{"formula": "Si", "case": "Hf at an interstitial site (Hf_i), charge 0, spin 1, about C3v symmetry, nucleus: Si with 4 Si at 2.31 to 2.36 Å, 4.83 Å from the atom with the most spin, mean of 3 alike", "xc": "DD-PBE0 on HSE06 geometries", "remark": "the ground state is unsure; sensitive to the k-mesh", "N↑ − N↓ in the atom's Voronoi cell [electrons]": 0.014}
{"formula": "4H-SiC", "case": "F-on-C substitution (F_C), 4H polytype, charge 0, spin 1/2, on the quasi-cubic site of C, about Cs symmetry, nucleus: Si with 4 C at 1.88 to 1.89 Å, 2.87 Å from the atom with the most spin, mean of 2 alike", "xc": "DD-PBE0 on HSE06 geometries", "N↑ − N↓ in the atom's Voronoi cell [electrons]": 0.008}
{"formula": "HfO2", "sg": "Pca21", "case": "vacancy of O next to a vacancy of O, charge -1, spin 1/2, on the O site with 4 Hf at a mean 2.18 Å and the O site with 4 Hf at a mean 2.18 Å, about C1 symmetry, nucleus: Hf with 6 O at 2.03 to 2.20 Å, 3.32 Å from the atom with the most spin", "xc": "r2SCAN on HSE06 geometries", "remark": "this charge is never the stable one; the electron may be partly the host's own", "N↑ − N↓ in the atom's Voronoi cell [electrons]": 0.042}